## GdYO3 (space group Pnma)
r²SCAN shifted to the HSE06 gap results
RI (long-wavelength limit): 1.99
electronic dielectric constant: 3.95
refractive index at 589 nm: 2.02
optical birefringence (λ → ∞): 0.051
birefringence (λ = 589 nm): 0.053
V_d: 40